DFT results

Q: What does DFT-PBE give for Ti2Ta3WOs4 (Cmmm, orthorhombic)?
A: The volumetric mass density is 16.62 g/cm³, the formation energy with respect to competing phases is 3 meV/atom, the cohesion energy is 8.15 eV atom⁻¹ and the electronic density of states at the Fermi level N(EF) is 0.29 per eV per atom.

Task: estimate the DFT-PBE result for L10 PtZn.
Answer: volumetric mass density 14.82 g/cm³, formation energy with respect to competing phases -116 meV/atom, cohesion energy 3.88 eV atom⁻¹ and electronic density of states at the Fermi level N(EF) 0.23 per eV per atom